crystal & space group & functional & remark & energy of mixing from AlSb and AlAs in the F-43m structure [meV/atom] \\
\hline
Al₄SbAs₃ & P4̄3m & B3PW91 & doubtful: it includes the strain energy of another functional's geometry & 31.69 \\
Al₄Sb₃As & P4̄3m & revPBE+D3(BJ) & doubtful: it includes the strain energy of another functional's geometry & 21.94 \\
Al2SbAs & P-4m2 & DFT (r2SCAN) & - & 39.86 \\